First-principles data

## LaCuOS (P4/nmm), Vac_La×, 32-atom supercell at +1% equibiaxial strain parallel to (001), pure elements as reservoirs
GGA-PBEsol results
defect formation enthalpy ΔHf: 9.33 eV

## Au3Ag3In2 (P2), Vac_In×, 32-atom supercell, referenced to the pure elements
r²SCAN results
defect formation enthalpy ΔHf: 0.16 eV

## SnSi4C3Ge2 (Cm), Ge_i×, 30-atom supercell, referenced to the pure elements
GGA-PBE results
defect formation enthalpy ΔHf: 1.84 eV

## VWSi2C4 (P3m1), Va_Si× (site 2 of 2), 32-atom supercell, referenced to the pure elements
PET-OMat-S (machine-learned potential) results
defect formation enthalpy ΔHf: 4.29 eV

## theta-Al2Cu, Vac_Cu×, copper-rich, 24 atoms/cell
PET-OMat-S (machine-learned potential) results
defect formation enthalpy ΔHf: 0.77 eV

## ordered Sn0.5Si0.5O2 (P2), Vac_O× (site 4 of 6), 36-atom supercell, referenced to the pure elements
GGA-PBEsol results
defect formation enthalpy ΔHf: 2.29 eV

## YSc3InN5 (Cm), Vac_N× (next to 1 In and 5 Sc), 30-atom supercell, referenced to the pure elements
LDA results
defect formation enthalpy ΔHf: 3.32 eV

## A15 Zr3Au, Vac_Zr×, zirconium-rich, 32 atoms/cell
PET-OMat-S (machine-learned potential) results
defect formation enthalpy ΔHf: 2.12 eV

## Sn6Ge3Si5 (P1), Sn_Si× (next to 2 Si and 2 Sn), 28-atom supercell, referenced to the pure elements
GGA-PBE results
defect formation enthalpy ΔHf: 0.15 eV

## ordered MgS0.5Se0.375Te0.125 (P3m1), Vac_S× (site 3 of 4), 48-atom supercell, referenced to the pure elements
optB88-vdW results
remark: doubtful: it includes the strain energy of another functional's geometry
defect formation enthalpy ΔHf: 4.45 eV

## alpha-Ga4GeO8 (C2/m), Vac_O× (next to 4 Ga), 26-atom supercell, referenced to the pure elements
GGA-PBEsol results
defect formation enthalpy ΔHf: 4.61 eV

## Ta2O5 (Cmmm), neutral Ta vacancy, 28-atom cell, O-rich
SevenNet-l3i5 (machine-learned potential) results
defect formation enthalpy ΔHf: 3.06 eV